Calculated properties

We ran DFT (PBEsol) on IrSn2 in Fm-3m and found that its formation energy from the elements is -0.31 eV/atom.
When SnSeO4 in Pnma, orthorhombic is calculated with BLYP (remark: doubtful: it includes the strain energy of another functional's geometry), the formation energy from the elements is -0.47 eV/atom.
When an isolated sheet of As2SeS2 is calculated with PET-OMat-S+D3(BJ) (machine-learned potential) (remark: doubtful: it relaxed to a cell whose proportions differ from the given one's by over 8%), the formation energy from the elements is -0.05 eV/atom.
We ran DFT-LDA on LiNa2N3O6 in Imm2, orthorhombic (remark: doubtful: it includes the strain energy of another functional's geometry) and found that its formation energy from the elements is -1.13 eV/atom.
When HgZn2Mg3O6 in C2, monoclinic is calculated with MACE-MPA-0 (machine-learned potential), the formation energy from the elements is -1.95 eV/atom.
When Sn2Si6C7Ge in P3m1, trigonal is calculated with PBE+D3(BJ) (remark: doubtful: it includes the strain energy of another functional's geometry), the formation energy from the elements is 0.21 eV/atom.
We ran DFT (PBE) on ordered Pb3Sn2Se0.5S1.5Te3 in C2, monoclinic (remark: doubtful: it includes the strain energy of another functional's geometry) and found that its formation energy from the elements is -0.37 eV/atom.
When a sheet of InGaS2 in P63mc (1 layer) is calculated with PET-OMat-S+D3(BJ) (machine-learned potential), the formation energy from the elements is -0.57 eV/atom.